Task: estimate the r²SCAN result for SrPd2ZnAl (I-4m2).
Answer: elastic tensor component C33 107.8 GPa, elastic tensor component C44 30.39 GPa, Poisson's ratio from the Hill-averaged bulk and shear moduli 0.370, isotropic aggregate V_P 4.072 km/s, aggregate shear-wave velocity V_S 1.850 km/s and elastic Debye temperature θ_D 228.8 K

Task: estimate the MS-PBEl result for zirconium hafnium selenide (ZrHf2Se6) (P-31m, No. 162) (remark: doubtful: it includes the strain energy of another functional's geometry).
Answer: formation energy from the elements -1.34 eV/atom

Task: estimate the SevenNet-0 (machine-learned potential) result for sodium vanadium sulfide (NaVS2) (R3m, No. 160) (uniaxial strain ∥ [11-20]: -2%) (remark: not the ground state).
Answer: strain energy 1.117 meV atom⁻¹ and axial stress under uniaxial loading (tensile positive) -0.970 GPa

Q: What does WC give for intermetallic Fe2Co (P-3m1, No. 164)?
A: The DOS within ~0.2 eV of E_F is 0.730 states/eV per atom, the Fermi velocity averaged over the Fermi surface is 3.827 10⁵ m/s, the spin polarization near the Fermi level is -35.60 % and the max. atomic spin moment m_s is 2.518 μB.

Q: What does GGA-PBEsol give for chromium silver selenide (Cr3AgSe8) (C2/m, No. 12)?
A: The volumetric mass density is 5.540 g cm⁻³, the average nearest-neighbor distance ⟨d_NN⟩ is 2.262 Å, the lattice parameter along the a axis is 10.30 Å, the b lattice parameter is 6.978 Å, the unit-cell edge length c is 7.473 Å and the β (conventional cell) is 90.89 °.

Q: What does GGA-PBEsol give for Ba6Bi3N2 (I4/mmm)?
A: The DOS within ~0.4 eV of E_F is 1.127 states/eV per atom.

Task: estimate the GGA-PBEsol result for BaSbH (P1, No. 1) ((010) plane strained biaxially by -1.5%).
Answer: average in-plane stress (tensile positive) -0.769 GPa

Q: What does SevenNet-l3i5 (machine-learned potential) give for LaAu2GaO4 (C2/m) (remark: without LO-TO splitting)?
A: The ω_max(Γ) is 627 1/cm.